Calculated properties

Within HSE06 on r²SCAN geometries, chromium on the silicon sublattice at the Si core of a basal 30° Shockley partial in SiC (space group P6_3mc) (4H polytype, Burgers vector 1/3⟨1-100⟩, line along ⟨11-20⟩, glide plane (0001), core structure: glide set, with its core atoms paired along the line, one defect per 12.3 Å of line) (remark: the same calculation in r2SCAN missed its lab check in Si) is found to have a defect–dislocation binding energy for q = 0, positive for attraction of 0.43 eV, a defect–dislocation binding energy for q = +1, positive for attraction of 1.40 eV and a defect–dislocation binding energy for q = -1, positive for attraction of 0.96 eV.